At the r2SCAN + SOC level, NaAgSe (space group P4/nmm, No. 129) shows a hole-band spin splitting of 0.00 meV, a valence-band spin-splitting coefficient α of 0.00 eV Å, a SOC-induced conduction-band spin splitting of 0.00 meV and a k-linear conduction-band spin-splitting coefficient of 0.00 eV Å.

According to r2SCAN + SOC, Li2CuAsO4 (space group Pmn21, No. 31) has a hole-band spin splitting of 0.00 meV and a SOC-induced conduction-band spin splitting of 0.00 meV.

According to r2SCAN + SOC, K2Tl3InCl6 (space group C2/m) has a hole-band spin splitting of 0.00 meV, a valence-band spin-splitting coefficient α of 0.00 eV Å, a SOC-induced conduction-band spin splitting of 0.00 meV and a k-linear conduction-band spin-splitting coefficient of 0.00 eV Å.

At the r2SCAN + SOC level, Ba3SrCl4F4 (space group P4mm, No. 99) shows a hole-band spin splitting of 0.00 meV and a SOC-induced conduction-band spin splitting of 0.00 meV.

At the r2SCAN + SOC level, CuPSe4 (space group C2/c, No. 15) shows a hole-band spin splitting of 0.00 meV, a valence-band spin-splitting coefficient α of 0.00 eV Å, a SOC-induced conduction-band spin splitting of 0.00 meV and a k-linear conduction-band spin-splitting coefficient of 0.00 eV Å.

According to r2SCAN + SOC, Li2SnS3 (space group C2/c) has a hole-band spin splitting of 0.00 meV, a valence-band spin-splitting coefficient α of 0.00 eV Å, a SOC-induced conduction-band spin splitting of 0.00 meV and a k-linear conduction-band spin-splitting coefficient of 0.00 eV Å.

At the r2SCAN + SOC level, SrTe2 (space group I4/mcm, No. 140) shows a hole-band spin splitting of 0.00 meV, a valence-band spin-splitting coefficient α of 0.00 eV Å, a SOC-induced conduction-band spin splitting of 0.00 meV and a k-linear conduction-band spin-splitting coefficient of 0.00 eV Å.

At the r2SCAN + SOC level, C10H13BrO2 (space group P21, No. 4) shows a hole-band spin splitting of 8 meV, a valence-band spin-splitting coefficient α of 0.05 eV Å and a SOC-induced conduction-band spin splitting of 0.00 meV.

According to r2SCAN + SOC, Tl3(SO4)F (space group P-43m, No. 215) has a hole-band spin splitting of 0.00 meV and a SOC-induced conduction-band spin splitting of 0.00 meV.

At the r2SCAN + SOC level, C8H6Cl2Cu2N4 (space group P21/c, No. 14) shows a hole-band spin splitting of 0.00 meV, a valence-band spin-splitting coefficient α of 0.00 eV Å, a SOC-induced conduction-band spin splitting of 0.00 meV and a k-linear conduction-band spin-splitting coefficient of 0.00 eV Å.

At the r2SCAN + SOC level, C16H12N2OS (space group P-1) shows a hole-band spin splitting of 0.00 meV, a valence-band spin-splitting coefficient α of 0.00 eV Å, a SOC-induced conduction-band spin splitting of 0.00 meV and a k-linear conduction-band spin-splitting coefficient of 0.00 eV Å.

According to r2SCAN + SOC, In2(C2O4)(SeO3)2·4H2O (space group P-1, No. 2) has a hole-band spin splitting of 0.00 meV, a valence-band spin-splitting coefficient α of 0.00 eV Å, a SOC-induced conduction-band spin splitting of 0.00 meV and a k-linear conduction-band spin-splitting coefficient of 0.00 eV Å.

At the r2SCAN + SOC level, C5H7BClNO2 (space group Pc, No. 7) shows a hole-band spin splitting of 7 meV and a SOC-induced conduction-band spin splitting of 0.00 meV.

At the r2SCAN + SOC level, RbBe2B2O4(BO3) (space group Pmn21, No. 31) shows a hole-band spin splitting of 1 meV and a SOC-induced conduction-band spin splitting of 0.00 meV.

According to r2SCAN + SOC, SnO2 (space group Pbcn) has a hole-band spin splitting of 0.00 meV, a valence-band spin-splitting coefficient α of 0.00 eV Å, a SOC-induced conduction-band spin splitting of 0.00 meV and a k-linear conduction-band spin-splitting coefficient of 0.00 eV Å.

According to r2SCAN + SOC, KPdPSe4 (space group I4/mcm, No. 140) has a hole-band spin splitting of 0.00 meV, a valence-band spin-splitting coefficient α of 0.00 eV Å, a SOC-induced conduction-band spin splitting of 0.00 meV and a k-linear conduction-band spin-splitting coefficient of 0.00 eV Å.

According to r2SCAN + SOC, Ba6P2NBr3 (space group C2/m, No. 12) has a hole-band spin splitting of 0.00 meV, a valence-band spin-splitting coefficient α of 0.00 eV Å, a SOC-induced conduction-band spin splitting of 0.00 meV and a k-linear conduction-band spin-splitting coefficient of 0.00 eV Å.

At the r2SCAN + SOC level, KNa2Tl3F6 (space group C2/m, No. 12) shows a hole-band spin splitting of 0.00 meV, a valence-band spin-splitting coefficient α of 0.00 eV Å, a SOC-induced conduction-band spin splitting of 0.00 meV and a k-linear conduction-band spin-splitting coefficient of 0.00 eV Å.

According to r2SCAN + SOC, YIn2AlSe6 (space group C2/c) has a hole-band spin splitting of 0.00 meV, a valence-band spin-splitting coefficient α of 0.00 eV Å, a SOC-induced conduction-band spin splitting of 0.00 meV and a k-linear conduction-band spin-splitting coefficient of 0.00 eV Å.

At the r2SCAN + SOC level, C17H15ClO2S (space group P-1) shows a hole-band spin splitting of 0.00 meV, a valence-band spin-splitting coefficient α of 0.00 eV Å, a SOC-induced conduction-band spin splitting of 0.00 meV and a k-linear conduction-band spin-splitting coefficient of 0.00 eV Å.

At the r2SCAN + SOC level, CaCrO4 (space group Cmcm, No. 63) shows a hole-band spin splitting of 0.00 meV, a valence-band spin-splitting coefficient α of 0.00 eV Å, a SOC-induced conduction-band spin splitting of 0.00 meV and a k-linear conduction-band spin-splitting coefficient of 0.00 eV Å.

According to r2SCAN + SOC, SrSe2O5 (space group P-1, No. 2) has a hole-band spin splitting of 0.00 meV, a valence-band spin-splitting coefficient α of 0.00 eV Å, a SOC-induced conduction-band spin splitting of 0.00 meV and a k-linear conduction-band spin-splitting coefficient of 0.00 eV Å.

According to r2SCAN + SOC, InAl2F9 (space group P321, No. 150) has a hole-band spin splitting of 21 meV, a valence-band spin-splitting coefficient α of 0.15 eV Å and a SOC-induced conduction-band spin splitting of 0.00 meV.

According to r2SCAN + SOC, (ClO2)NbF6 (space group Pmmn) has a hole-band spin splitting of 0.00 meV, a valence-band spin-splitting coefficient α of 0.00 eV Å, a SOC-induced conduction-band spin splitting of 0.00 meV and a k-linear conduction-band spin-splitting coefficient of 0.00 eV Å.